When barium platinum iodide (Ba3PtI4) in P6_3/m, hexagonal is calculated with r2SCAN+rVV10 (remark: the crystal is unstable), the decomposition energy for loss of solid I is 2.26 eV per I atom. We ran r2SCAN+rVV10 on barium tin iodide (Ba4SnI5) in C2/m, monoclinic (remark: the crystal is unstable) and found that its decomposition energy for loss of solid I is 1.85 eV per I atom. We ran r2SCAN+rVV10 on cesium zirconium iodide (Cs3Zr2I9) in P6_3/mmc, hexagonal and found that its decomposition energy for loss of solid I is 1.49 eV per I atom and its mass fraction released as I in the first step is 14.7 %. We ran r2SCAN+D4 on ThTe2I2 in C2/m, monoclinic and found that its decomposition energy for loss of solid I is 0.72 eV per I atom. When gallium zirconium iodide (Ga2ZrI6) in P-31m, trigonal is calculated with rev-vdW-DF2 (remark: the crystal is unstable), the decomposition energy for loss of solid I is 0.63 eV per I atom. We ran r2SCAN+rVV10 on cesium tin iodide (CsSn2I5) in I4/mcm, tetragonal and found that its decomposition energy for loss of solid I is 0.76 eV per I atom and its mass fraction released as I in the first step is 25.3 %.